Computed values

| Crystal | System | Theory | Remark | Core-level O 1s binding energy (from the Fermi level, calibrated to one measured line) [eV] |
|---|---|---|---|---|
| TiN(001)/HfO$_{2}$(010)/TiN(001) heterostructure with HfO$_{2}$ in the monoclinic phase | O atom (bonded to 3 Hf at 2.02 to 2.13 Å; 2.7 Å from the defect's centre; 4.5 Å into the monoclinic HfO2(010) from the electrode's outer plane) at interstitial C (2.1 Å into the monoclinic HfO2(010) from the electrode's outer plane) in a stack | LAK ΔSCF on r2SCAN geometries | atoms' shifts narrowly missed their lab check; one small model of the interface; the stack has a lower, rebuilt form; includes a wider rearrangement of the stack; atoms move off their sites; the oxide's binding energies are probably too high | 530.60 |